{"formula": "non-crystalline SiCN hydrogenated to 39 at.% H (cell formula Si36N22C28H54)", "case": "reaction Si-H + HF → Si-F + H2 of one molecule with one Si-H bond, at one 1.5 Å bond picked for a low transition state, with the attacked Si bonded to 1 H, 2 N and 1 C, and the leaving H to 1 Si, with the molecule beside it, before it reacts", "xc": "r2SCAN+rVV10", "remark": "the glass is a bond-switching model", "Si(attacked)–H(leaving) distance [Å]": 1.53, "Si···F separation of the attacked centre and the guest molecule's F [Å]": 3.34, "F(molecule)–H(transferred) distance [Å]": 0.98, "d(H_leaving–H_transferred) [Å]": 1.30}